DFT results

DFT-r2SCAN run on Ni2ZrSb (space group P63/mmc) finished: shear modulus = 68 GPa, Young's modulus = 178 GPa
r²SCAN+rVV10 run on RhSeCl (space group R3m) finished: formation energy = -0.76 eV/atom
r²SCAN+rVV10 run on SrCa3SiTe2 (space group C2) finished: bulk modulus = 38 GPa
r²SCAN+U run on La16Ni7CoO32 (space group P2/m) finished: magnetic moment = 0.02 μB/atom
DFT-r2SCAN run on TiTa2C2 (space group C2/c) finished: density = 11.37 g/cm³, energy above competing phases = 121 meV/atom, cohesive energy = 7.90 eV/atom, states at Fermi level = 0.55 per eV per atom
DFT-r2SCAN run on (001) Sc3Co2C3 surface (space group I4/mmm), slab: large finished: adsorption energy of H2O by r2SCAN = -0.77 eV, adsorption energy of NH3 by r2SCAN = -0.84 eV, adsorption energy of H2O less that of NH3 by r2SCAN = 0.070 eV
DFT-r2SCAN run on (110) TaNiRh surface (space group I4mm), nonmagnetic calculation finished: work function = 4.70 eV
DFT-r2SCAN run on Lu6ThPdGe2Si10 (space group Pm) finished: shear modulus = 36 GPa, Young's modulus = 96 GPa
DFT-r2SCAN run on ordered MnCoNiSn0.5Ge0.5 (space group P-4m2), element: Ni finished: mean screening shift of Ni 2p3/2 = -0.41 eV
DFT-r2SCAN run on LiB5C27N4 (space group Pmm2) finished: volume = 9.5 Å³/atom
DFT-r2SCAN run on Gd3GaO (space group Pm-3m) finished: volume = 21.5 Å³/atom
DFT-HSE06 run on LiCuAl2Se2S2 (space group C2) finished: formation energy = -1.11 eV/atom
DFT-r2SCAN run on U2ZrN3 (space group P-3m1) finished: shear modulus = 121 GPa, Young's modulus = 305 GPa
r²SCAN+rVV10, without spin-orbit coupling, over all directions run on Dy3CdO2(BH4)2Br4F (space group P3) finished: electron effective mass = 0.63 m_e
r²SCAN+rVV10 run on Na2(BH4)Cl (space group I41/a) finished: computed band gap = 6.75 eV
DFT-r2SCAN run on FeBi2 (space group I4/mcm) finished: largest atomic moment = 2.98 μB, magnetisation = 0.00 T, size of the spin polarisation at Fermi level = 0.00 %, lead of parallel spins over the best other order = -16 meV per magnetic atom
HSE06+D3 run on BiGaF8 (space group P-1) finished: computed band gap = 5.07 eV
DFT-HSE06 run on Al3SbTe3 (space group Pc) finished: computed band gap = 1.80 eV
DFT-r2SCAN run on LiAg3Ta4O12 (space group Pm), neutral O vacancy finished: change of the net moment by a vacancy = 0.00 μB
r²SCAN+rVV10 run on LiBaAgSnS4 (space group I-4) finished: volume = 24.0 Å³/atom
DFT-r2SCAN run on Ni2CuGa (space group P-3m1) finished: density = 9.14 g/cm³, energy above competing phases = 32 meV/atom, cohesive energy = 4.24 eV/atom, states at Fermi level = 0.46 per eV per atom
DFT-r2SCAN run on YHfF7 (space group P21) finished: shear modulus = 33 GPa, Young's modulus = 82 GPa
DFT-r2SCAN run on Ti4TaN5 (space group C2/m), nonmagnetic calculation finished: volume = 9.7 Å³/atom
DFT-r2SCAN run on V15AlB16 (space group Pmm2), dilute Al solute finished: heat of solution of the dopant = 0.83 eV, heat of solution of the dopant at saturation = 0.88 eV, change of volume by one atom of the dopant = 0.9 Å³, binding energy of the dopant with a vacancy = 0.48 eV